Calculated properties

Compound & Symmetry & Functional & Computed smallest direct band-gap energy E$_{g}$,dir [eV] & Computed band gap with SOC [eV] \\
\hline
La$_{4}$Al$_{6}$O$_{15}$ & C2/c & HSE06 & 6.15 & 6.13 \\